| crystal | symmetry | functional | atomic volume [Å^3/atom] |
|---|---|---|---|
| TiWNi₂Zn₂ intermetallic | P3̄m1, trigonal | r²SCAN+rVV10 | 13 |